## TiN (Fm-3m), adsorbed atomic N on the (100) surface, unreconstructed, with the step along [010], on the vicinal (501) surface with terraces 10.5 Å wide, one N per 8.4 Å of step, with N at the step, bonded to 1 N of the step's foot, 1 Ti of the step's foot and 1 Ti of the terrace
PBEsol results
remark: not checked against measurements; on a coarse k-mesh; may be a saddle
energy above its best site at the step: 1.60 eV